2H-molybdenum disulfide, titanium–hydrogen complex (Ti_Mo–H_i), 2H polytype, at the measured lattice, charge -1, Cs symmetry, local vibrational mode: the 2nd highest of 3, a bend or wag of H across its bond to S
functional: PBEsol
remark: the structure may be metastable in r2SCAN
ν_harm: 558 cm^-1

Si0.5Ge0.5(100)-(2×1):H (one H bonded to each dimer atom), band of the rock of CH3 bonded to N (mixed with the rock of CH3 bonded to C; the lower in wavenumber of 2 such; 6 modes per cell) at the reacting site after the step Si-H* + Hf(NEtMe)4 → Si-Hf(NEtMe)3* + HNEtMe, lateral cell size 1.2 nm²
functional: r2SCAN+rVV10
remark: one random arrangement of the alloy; the product may have lower forms
harmonic vibrational frequency (intensity-weighted average): 1110 cm^-1
harmonic wavenumber with deuterium substituted for hydrogen: 886 cm^-1

(2×1)-reconstructed Si(100) surface with each dimer atom capped by a single H, band of the antisymmetric N-C stretch of CH2 bonded to C and N (mixed with the rock of CH3 bonded to C; rock of CH2 bonded to C and N; 6 modes per cell) at the reacting site after the step Si-H* + Hf(NEt2)4 → Si-Hf(NEt2)3* + HNEt2, lateral cell size 1.2 nm²
functional: rev-vdW-DF2
remark: the product may have lower forms
harmonic vibrational frequency (intensity-weighted average): 1152 cm^-1

bare Ir(111), band of the antisymmetric deformation of CH3 bonded to Si (6 modes per cell) at the reacting site after the step SiHMe3 → SiMe3* + H*, 1.0 nm² cell
functional: rev-vdW-DF2
remark: such values missed their lab check in r2SCAN+rVV10; the product may have lower forms
harmonic vibrational frequency (intensity-weighted average): 1390 cm^-1

HfO2 (space group Pca21), C on O's site next to Mg on Hf's site, charge -1, at a 3-fold site of O, C1 symmetry, local vibrational mode: the only one, mainly a stretch of O-C
functional: r2SCAN
remark: its lab check passed, but had no case like this
ν_harm: 953 cm^-1
harmonic frequency with ¹³C substituted for ¹²C at the defect C atom: 929 cm^-1
harmonic wavenumber after ¹⁶O → ¹⁸O isotopic substitution of one oxygen atom 1.43 Å from the defect's carbon: 936 cm^-1

magnesium oxide (MgO), boron–vacancy complex (B_Mg–Va_Mg), charge -1, Cs symmetry, local vibrational mode: the 2nd highest of 4
functional: r2SCAN
remark: its lab check passed, but had no case like this
ν_harm: 1038 cm^-1
mode wavenumber in the harmonic approximation (defect B as B-10 rather than B-11): 1071 cm^-1

wurtzite GaN (space group P63mc), B on Ga's site next to In on Ga's site, charge +1, C1 symmetry, local vibrational mode: the 2nd highest of 9
functional: r2SCAN
ν_harm: 914 cm^-1
mode wavenumber in the harmonic approximation (defect B as B-10 rather than B-11): 941 cm^-1

zinc oxide (ZnO), aluminum–magnesium complex (Al_Zn–Mg_Zn), charge +1, Cs symmetry, local vibrational mode: the 3rd highest of 9
functional: RPBE at r2SCAN's lattice
remark: its lab check passed, but had no case like this
ν_harm: 686 cm^-1

(101) surface of α-cristobalite SiO2 with 4.9 Q³ silanols/nm², band of the antisymmetric Si-O stretch of O bonded to two Si (one mode per cell) at the reacting site after the step O-SiMe3* + Si2Cl6 → O-Si(SiCl3)Cl2* + SiMe3Cl (earlier: SiMe3(NMe2) binds at O-H and loses NMe2 as HNMe2; SiCl3 = trichlorosilyl), lateral cell size 1.6 nm²
functional: PBEsol
remark: such values missed their lab check in r2SCAN+rVV10; the product may have lower forms
ν̃_harm: 1104 cm^-1

cubic scandium oxide (space group Ia-3), aluminum–hydrogen complex (Al_Sc–H_i), charge +1, C1 symmetry, local vibrational mode: the 2nd highest of 3, a bend or wag of H across its bond to O
functional: r2SCAN
ν_harm: 1068 cm^-1
harmonic wavenumber with deuterium substituted for the hydrogen atom of the defect: 783 cm^-1

zinc-blende AlAs (space group F-43m), C on As's site next to a vacancy of As, charge 0, Cs symmetry, local vibrational mode: the 10th highest of 11 found about its light atoms, mostly of atoms other than the defect's C, in a phonon gap
functional: r2SCAN
remark: its lab check passed, but had no case like this; the defect has a further local mode, which wasn't calculated
ν_harm: 260 cm^-1
harmonic frequency with ¹³C substituted for ¹²C at the defect C atom: 258 cm^-1

rhombohedral lanthanum aluminate (space group R-3c), nitrogen–nitrogen complex (N_O–N_O), charge 0, C1 symmetry, further mode above the host's phonon bands: the only one, largest on an O with 2 Al and 3 La as neighbours
functional: r2SCAN
ν_harm: 794 cm^-1

cubic BAs (space group F-43m), C on As's site next to interstitial H, charge 0, C3v symmetry, local vibrational mode: the 2nd highest of 9, shared by the defect's H and C, 2-fold degenerate
functional: RPBE at r2SCAN's lattice
harmonic vibrational frequency (64-site supercell, single k-point): 790 cm^-1

amorphous InGaZnO4 with 6.9 OH per nm², band of the Si-O stretch of O bonded to Ga and Si (mixed with the Si-O stretch of OH bonded to Si; one mode per cell) at the reacting site after the step O-Si(SiCl3)Cl2* + H2O → O-Si(SiCl3)Cl(OH)* + HCl (earlier: Si2Cl6 binds at O-H and loses Cl as HCl; SiCl3 = trichlorosilyl), 1.2 nm² cell
functional: r2SCAN+rVV10
remark: such values missed their lab check in r2SCAN+rVV10; one small patch, and a learned potential made the glass; the product may have lower forms
ν̃_harm: 1058 cm^-1
harmonic wavenumber with deuterium substituted for hydrogen: 1058 cm^-1

NH2/NH-terminated β-Si3N4(0001) (6.0 NH2 nm⁻², 6.0 NH nm⁻²), band of the antisymmetric N-H stretch of NH2 bonded to Si (one mode per cell) at the reacting site after the step N-H* + HfBr4 → N-HfBr3* + HBr, lateral cell size 1.5 nm²
functional: rev-vdW-DF2
remark: such values missed their lab check in r2SCAN+rVV10; the product may have lower forms
ν̃_harm: 3483 cm^-1

indium phosphide (InP), interstitial oxygen atom (O_i), charge 0, C1 but nearly Cs symmetry, local vibrational mode: the 2nd highest of 5 found about its light atoms
functional: PBEsol at r2SCAN's lattice
remark: the defect has a further local mode, which wasn't calculated
harmonic vibrational frequency (64-site supercell, single k-point): 392 cm^-1

cadmium telluride (CdTe), silver–hydrogen complex (Ag_Cd–H_i), charge 0, C3v symmetry, local vibrational mode: the 2nd highest of 2, a bend or wag of H across its bonds to Te and Ag, 2-fold degenerate
functional: r2SCAN
ν_harm: 394 cm^-1
harmonic vibrational frequency (64-site supercell, single k-point): 392 cm^-1

otherwise H-covered Ge(110), band of the bend of GeH bonded to three Ge (2 modes per cell) beside the reacting site before the step AsH3(g) → AsH2* + H* (at two bonded surface atoms (bare Ge and bare Ge)), 1.4 nm² cell
functional: PBEsol
harmonic vibrational frequency (intensity-weighted average): 546 cm^-1

O-covered Mo(110) (2×1, 0.5 ML, threefold hollows), band of the rock of CH3 bonded to N (the highest in wavenumber of 4 such; one mode per cell) at the reacting site after the step SiMe3(NMe2) → SiMe3* + NMe2*, lateral cell size 1.1 nm²
functional: r2SCAN+rVV10
remark: such values missed their lab check in r2SCAN+rVV10; the product may have lower forms
ν̃_harm: 1209 cm^-1
harmonic wavenumber with deuterium substituted for hydrogen: 1073 cm^-1

adsorbate-free Ru(0001), band of the symmetric C-H stretch of CH3 bonded to N (3 modes per cell) at the reacting site after the step Ta(NMe2)5 → Ta(NMe2)4* + NMe2*, lateral cell size 1.0 nm²
functional: PBEsol
remark: such values missed their lab check in r2SCAN+rVV10; another conformer than in r2SCAN+rVV10; the product may have lower forms
harmonic vibrational frequency (intensity-weighted average): 2839 cm^-1

hydroxylated α-Al2O3(0001) surface with 15.3 bridging OH groups per nm², band of the symmetric Mo-F stretch of F bonded to Mo (one mode per cell) at the reacting site after the step O-H* + O-MoF5* → (O)2MoF4* + HF (earlier: MoF6 binds at O-H and loses F as HF), lateral cell size 1.4 nm²
functional: rev-vdW-DF2
remark: such values missed their lab check in r2SCAN+rVV10; the product may have lower forms; less sure, as it couples to atoms that were held
ν̃_harm: 603 cm^-1

Si0.25Ge0.75(001)(2×1) with chemisorbed H on all spectator sites, band of the antisymmetric Si-B stretch of BH2 bonded to two Si (mixed with the motion of the slab's own bonds; one mode per cell) at the reacting site after the step B2H6(g) → BH3* + BH3(g) (at the two atoms of one dimer (bare Si and bare Si)), lateral cell size 2.5 nm²
functional: PBEsol
remark: the product may have lower forms
ν̃_harm: 415 cm^-1

diamond(111) with 1 ML of H (one on each surface C atom), band of the bend of CH bonded to three C (mixed with the motion of the slab's own bonds; 10 modes per cell) at the reacting site before the step C-H* + Hf(NMe2)4 → C-Hf(NMe2)3* + HNMe2, lateral cell size 0.9 nm²
functional: PBEsol
harmonic vibrational frequency (intensity-weighted average): 1197 cm^-1

cubic yttrium oxide (space group Ia-3), oxygen-site nitrogen (N_O), charge +4, C1 symmetry, local vibrational mode: the 2nd highest of 3, an asymmetric O-N-O stretch
functional: RPBE at r2SCAN's lattice
remark: its lab check passed, but had no case like this
ν_harm: 878 cm^-1

hydroxylated hexagonal La2O3(0001) surface with 10.0 OH/nm², band of the Mo-O stretch of O bonded to three La and Mo (mixed with the symmetric La-O stretch of O bonded to three La and Mo; one mode per cell) at the reacting site after the step O-H* + MoO2Cl2 → O-MoO2Cl* + HCl, lateral cell size 1.2 nm²
functional: PBEsol
remark: such values missed their lab check in r2SCAN+rVV10; one of several forms of this termination; the product may have lower forms
ν̃_harm: 732 cm^-1

c-boron nitride, carbon–hydrogen complex (C_B–H_i), charge -2, C1 but nearly Cs symmetry, local vibrational mode: the 3rd highest of 3, a bend or wag of H across its bond to C
functional: r2SCAN
ν_harm: 1443 cm^-1

adsorbate-free Rh(111), band of the scissor of CH2 bonded to C and two Rh (mixed with the antisymmetric deformation of CH3 bonded to C; one mode per cell) at the reacting site before the step Et* + H* → C2H6 (earlier: C2H6 dissociates at a bond to H), lateral cell size 1.0 nm²
functional: r2SCAN+rVV10
remark: such values missed their lab check in r2SCAN+rVV10
ν̃_harm: 1454 cm^-1
harmonic wavenumber with deuterium substituted for hydrogen: 1063 cm^-1

rutile tin dioxide (space group P42/mnm), nitrogen–nitrogen complex (N_O–N_O), charge -1, Cs but nearly C2h symmetry, local vibrational mode: the 2nd highest of 2, mainly a stretch of Sn-N
functional: PBEsol at r2SCAN's lattice
remark: its lab check passed, but had no case like this; may lie within the host's longitudinal optical band
ν_harm: 782 cm^-1